Computed values

Q: What does PBEsol ΔSCF on r2SCAN geometries give for hafnium on the silicon site adjacent to carbon on the silicon site in beta-trisilicon tetranitride (charge -2, atom: C with 2 N at 1.31 to 1.38 Å and 1 Si at 2.03 Å, part of the defect) (remark: such values missed their lab check; less sure, as charge may have moved towards the hole)?
A: The C 1s core-level binding energy shift relative to substitutional C on the Si site in charge state 0 is -4.58 eV.

Q: What does PBEsol ΔSCF on r2SCAN+rVV10 geometries give for a C atom (in C3H9Si; bonded to 3 H and Si; one of 3 alike) of reacted SiMe3Cl (split into C3H9Si (on O) and Cl (on Al)) on bare α-Al2O3(1-102) (coverage 0.82 per nm²) (remark: not checked against measurements; other products may be lower)?
A: The C 1s BE shift referenced to C attached to 3 H and one Si in chlorotrimethylsilane vapor is -0.62 eV.

Task: estimate the RPBE ΔSCF on r2SCAN+rVV10 geometries result for a C atom (in C2H5; bonded to 3 H and C) of the adsorbed product of the step ZnEt2 → ZnEt* + Et* on pristine TiN(100) (areal coverage of 0.86 per square nanometer) (remark: not checked against measurements; the product may have lower forms).
Answer: C 1s core-level shift vs. C bonded to 3 H and C in gaseous DEZ (adsorbate-free surface work function added) -2.77 eV

Q: What does r2SCAN ΔSCF on r2SCAN+rVV10 geometries give for a C atom (in C12H31GaN3; bonded to 2 H, N and C; C-N 1.47 Å, C-C 1.52 Å; one of 4 alike) of reacted Ga(NEt2)3 (turned into C12H31GaN3 (with H from the slab, on O)) on α-cristobalite SiO2(101) with 4.9 single silanols per nm² (coverage 0.61 per nm²) (remark: not checked against measurements; other products may be lower)?
A: The core-level C 1s binding-energy shift (relative to C bonded to 2 H, N and C in gaseous Ga(NEt2)3) is 0.17 eV, the initial-state part of the C 1s shift (relative to C bonded to 2 H, N and C in gaseous Ga(NEt2)3) is 0.79 eV and the final-state (screening) part of the C 1s shift (relative to C bonded to 2 H, N and C in gaseous Ga(NEt2)3) is -0.62 eV.